First-principles data

[rev-vdW-DF2] SiCl adsorbed on Ni/Si-terminated NiSi(111), supercell area of 1.16 nm² (remark: the surface itself rearranges): eΦ at an adsorbate coverage of 5.2 per nm² = 5.31 eV, Δq_Bader per adsorbate (mean, negative for electron gain) at 5.2 nm⁻² = 0.01 e
[harmonic transition-state theory on RPBE//rev-vdW-DF2] bond-breaking step that turns adsorbed AlH2Cl into adsorbed AlH2 plus chlorine adatom on Al/Rh-terminated RhAl(110): log10 of the rate constant of the forward reaction in s⁻¹ at 200 °C = 2.9, log10 of the rate constant of the forward reaction in s⁻¹ at 300 °C = 4.5, log10 of the rate constant of the forward reaction in s⁻¹ at 400 °C = 5.6, log10 of the reverse reaction rate per site in s⁻¹ at unit coverages and 300 °C = 12.3, log10 of the probability of reaction per surface impingement from the gas at 300 °C = 0.0